First-principles data

gaseous InFCl, name: chlorofluoroindium
functional: binary-encounter-Bethe (BEB) theory on G0W0 levels//ωB97X-D3(BJ)
remark: not checked against measurements
Maxwellian EII rate coefficient at kT_e = 2 eV: 1.8e-16 m³/s
Maxwellian EII rate coefficient at kT_e = 3 eV: 1.6e-15 m³/s
Maxwellian EII rate coefficient at kT_e = 5 eV: 1.1e-14 m³/s
Maxwellian EII rate coefficient at kT_e = 10 eV: 5.7e-14 m³/s

Al(C2H5)I2 + HI → AlI3 + C2H6 (gas-phase protonolysis)
functional: PW6B95-D3(BJ)//ωB97X-D3(BJ)
remark: the same calculation in ωB97M-V missed its lab check on activation energies
activation enthalpy at 298 K relative to the separated reactants on the singlet surface: 9.2 kJ/mol

a-GaZnO (Ga:Zn = 1:5), Zn atom (bonded to 4 O; 3.34 Å from the defect) at an O vacancy holding one H (charge +1; as H on metal; the missing O was bonded to 2 Ga and 1 Zn; nearest metals Ga at 1.7 Å, Zn at 2.0 Å, Ga at 2.9 Å, Zn at 3.1 Å and Ga at 3.4 Å)
functional: DFT (r2SCAN)
remark: not checked against measurements; a learned potential made the glass; without the cell's charged background, about 0.2 eV higher per unit of positive charge; with the core hole its sign may differ
initial-state Zn 1s core-level binding energy shift relative to the Zn average in the defect-free film: 0.18 eV
initial-state Zn 1s core-level binding energy shift relative to the same atom in the defect-free structure: 0.05 eV

a-InGaO (In:Ga = 1:5), Ga atom (bonded to 5 O; 3.95 Å from the defect) at an O vacancy holding one H (charge +1; as H on metal; the missing O was bonded to 1 In and 2 Ga; nearest metals Ga at 1.6 Å, In at 2.3 Å, Ga at 2.7 Å, Ga at 2.9 Å and Ga at 3.2 Å)
functional: HSE06 on r2SCAN geometries
remark: such values missed their lab check; a learned potential made the glass; includes a lasting rearrangement of the glass; the sign means little, as η is near 1
⁷¹Ga quadrupole coupling constant (C_Q): -7.7 MHz

La interstitial in a-Y2Si2O7, charge q = +1, E_F − E_VBM = E_g/2, mean of the per-cell minimum-energy sites
functional: PBEsol on r2SCAN geometries
remark: not checked against measurements; a learned potential made the glass
solution energy relative to bulk La: -2.55 eV
dissolution energy with respect to a free La atom: -7.29 eV

wurtzite GaN (space group P6_3mc), Ca–F defect pair (Ca_{Ga}–F_{i}), charge -2, Cs symmetry, local vibrational mode: the 2nd highest of 8 found about its light atoms, mostly of atoms other than the defect's F
functional: HSE06 at r2SCAN's lattice
remark: further local modes may be missing
harmonic wavenumber ν̃: 795 1/cm

alpha-cristobalite SiO2 (101) surface carrying 4.9 × 10¹⁴ single silanols/cm², band of the skeletal bend at CH bonded to two C and Hf (mixed with the bend of CH bonded to two C and Hf; the higher in wavenumber of 2 such; 3 modes per cell) at the reacting site after the step O-Hf(C5H5)2Cl* + H2O → O-Hf(C5H5)2(OH)* + HCl (earlier: HfCp2Cl2 binds at O-H and loses Cl as HCl), simulation cell of 1.6 nm²
functional: r2SCAN+rVV10
remark: not checked against measurements; the product may have lower forms
IR intensity per cell with the field normal to the surface: 1.2 km/mol

aqueous reaction of water with the SiCN model cluster SiF3-N(CH3)2 that breaks the Si–N bond, 3 additional explicit water molecules, pure water, associative mechanism
functional: LC-ωPBE-D3(BJ)/SMD//B3LYP-D4
remark: this method missed its lab check; ωB97M-V's Si-N barriers are far below those from measured etch rates
effective activation Gibbs energy at 25 °C (maximum rise above the lowest preceding minimum, reactants included): 48.9 kJ/mol
log₁₀(k_TST/s⁻¹) per bond (pure H₂O, 25 °C): 4.2

AlAs (space group F-43m), under a constant hydrostatic tension of 2 GPa, in shear on (111) along [11-2], other stresses relaxed, stress and strain counted from the hydrostatic state
functional: DFT (r2SCAN)
shear-induced dilatation at 42% shear strain: -6.2 %
shear-induced dilatation at 45.5% shear strain: -7.5 %
shear-induced dilatation at 49% shear strain: -8.8 %
shear-induced dilatation at 52.5% shear strain: -10.2 %

wurtzite AlN (space group P63mc), Br on N's site, charge +2
functional: HSE06 (partly with r2SCAN force constants) + T-matrix
remark: not checked against measurements; the defect's scattering is probably a little low; a charged defect's resonance can depend on the cell's size
lowest resonance frequency in phonon scattering from the phase shifts, including broad resonances: 4.3 THz

bare monoclinic ZrO2(-111), surface O atom (bonded to 3 Zr, and to Hf of the adsorbate; 0.3 Å below the adsorbate-free surface's top heavy atom) beside intact adsorbed HfI4, coverage 0.75 per nm²
functional: r2SCAN on r2SCAN+rVV10 geometries
Bader effective charge of oxygen in the ground state: -1.34 e
Bader charge of O with the core hole (hole charge included): -0.84 e

single Cr adatom on bare CoSi2(111), ending in a Si-Co-Si trilayer
functional: rev-vdW-DF2
remark: the same calculation in r2SCAN+rVV10 missed its lab check on barriers; functionals disagree on its spin
E_a for hopping along the fast-diffusion direction: 1.284 eV

gaseous Mn(CO)2(NCMe), name: (acetonitrile)dicarbonylmanganese
functional: ωB97M-V//ωB97X-D3(BJ)
remark: not checked against measurements; spin-contaminated; a ground state's spin is unsure
AEA: 1.31 eV

a-InZnO (In:Zn = 1:2), Zn atom (bonded to 4 O; 3.41 Å from the defect) at an O vacancy (charge 0; the missing O was bonded to 1 In and 2 Zn; nearest metals Zn at 1.6 Å, Zn at 1.6 Å, In at 1.9 Å, Zn at 3.3 Å and Zn at 3.4 Å)
functional: DFT (r2SCAN)
remark: not checked against measurements; a learned potential made the glass; with the core hole its sign may differ
initial-state Zn 1s core-level binding energy shift relative to the Zn average in the defect-free film: 0.05 eV
initial-state Zn 1s core-level binding energy shift relative to the same atom in the defect-free structure: -0.01 eV

BAs (F-43m) with a substitutional zinc concentration of 2.3×10²¹ cm⁻³ (6.25% of the boron sublattice), periodic dopants in charge state q = 0, undoped lattice parameters from r2SCAN, w/o SOC
functional: HSE06 on r2SCAN geometries
remark: not checked against measurements
impurity potential seen by holes 0.52 eV from E_V at a crystal momentum transfer of 0.93 Å⁻¹ (rms matrix element × V_cell): 140 eV Å³

HI(ads) on bare monoclinic-phase HfO2(-111), coverage 0.76 per nm², reacted: split into I (on Hf) and H (on O), 1 I-H bond opened
functional: rev-vdW-DF2//r2SCAN+rVV10
remark: not checked against measurements; other products may be lower
reactive adsorption energy from the gas (negative if exothermic): -1.93 eV